With r²SCAN, we obtain for ordered CsBa₀.₂₅Sr₀.₇₅AsO₃ (space group P3, trigonal) a density of 4.67 g/cm³, an energy above competing phases of -13 meV/atom and a cohesive energy of 4.52 eV/atom.
With the Boltzmann equation for a metal (on r²SCAN's electron-phonon coupling, with PBEsol's spin-orbit correction), we obtain for Sc₃Sb₂Te (space group Immm, orthorhombic) a mean free path of electrons at 300 K in r2SCAN, with any correction for spin-orbit coupling of 10.6 nm, a phonon-limited resistivity at 300 K in r2SCAN, with any correction for spin-orbit coupling of 21.04 μΩ cm, a resistivity at 300 K of a square wire 8 nm wide in r2SCAN, with any correction for spin-orbit coupling of 34.4 μΩ cm, a Drude lifetime of the electrons at 300 K in r2SCAN, with any correction for spin-orbit coupling of 17.3 fs, a ratio of the highest to the lowest resistivity by direction of 1.06 and a phonon-limited resistivity at 300 K along the best direction of 20.30 μΩ cm.
With Boltzmann equation in r²SCAN, we obtain for beta-Ge₃N₄ (space group P6₃/m, hexagonal) a share of the lattice thermal conductivity that is tunnelling between modes at 300 K by the Boltzmann equation in r2SCAN of 0.29 %, a ratio of the lattice thermal conductivity in r2SCAN at 300 K in the best direction to that in the worst of 2.7, a lattice thermal conductivity in r2SCAN at 300 K in the worst direction of 38.96 W/(m K), a mean width of the phonons, as a share of their frequency, in r2SCAN at 300 K of 0.2 % and a mean lattice thermal conductivity at 300 K by the Boltzmann equation in r2SCAN of 60.74 W/(m K).
Calculations on Mg2Ti3O8 (space group P-1) with PBE0 yield a calculated least direct gap of 5.78 eV, a density of 3.89 g/cm³ and an energy above competing phases of 33 meV/atom.
With phonons alone in PBEsol, with the spins held in order, at 300 K, we obtain for awaruite (FeNi₃) a phonon-limited resistivity at 300 K of 2.05 μΩ cm and a phonon-limited mean free path of electrons at 300 K of 66.3 nm.
With r²SCAN, we obtain for Ba₃AuSn₂₂ (space group R3m, rhombohedral) an energy of formation of -0.18 eV per atom.
Calculations on RbMn₄O₈ (space group Cm, monoclinic) with r²SCAN yield a shear modulus of 55 GPa and a Young's modulus of 146 GPa.
With r²SCAN+rVV10, we obtain for PbTe₃ (space group P4/mmm, tetragonal) a volume of 33.1 Å³ per atom.
Calculations on MgGe₂B₁₂ (space group Pnma, orthorhombic) with r²SCAN+rVV10 yield a shear modulus of 141 GPa and a Young's modulus of 330 GPa.
With GGA-PBEsol, we obtain for Sc₂HfAu₆ (space group I4/mmm, tetragonal) a phonon-limited resistivity at 300 K along the best direction of 12.88 μΩ cm, a ratio of the highest to the lowest resistivity by direction of 3.57, a phonon-limited resistivity at 77 K by Ziman's formula of 3.25 μΩ cm, a rise of the phonon-limited resistivity with temperature at 300 K of 0.351 % per K, a Drude lifetime of the electrons at 300 K of 20.0 fs and a plasma energy in PBEsol of 3.80 eV.
With r²SCAN, we obtain for ZrNbCN (space group P4/nmm, tetragonal) a density of 7.41 g/cm³, an energy above competing phases of 17 meV/atom, a cohesive energy of 7.40 eV/atom and a states at Fermi level of 0.35 per eV per atom.
With r²SCAN, we obtain for Tl2Pb2Zr2TaNbO12 (space group Pm) an energy of formation of -2.55 eV per atom.
With HSE, we obtain for Ca₂TaN₃ (space group Cmc2₁, orthorhombic) a calculated band gap of 4.04 eV.
With r²SCAN, we obtain for the (110) surface of PrNi5P2 (space group Immm) (no spin) a surface energy of 1.50 J/m².
With HSE, we obtain for Ba3LaBi3 (space group R3c) a volume of 40.9 Å³ per atom.
Calculations on Li₂Ir (space group P6/mmm, hexagonal) with r²SCAN+rVV10, from the Fermi surface yield a mean plasma frequency of 6.79 eV.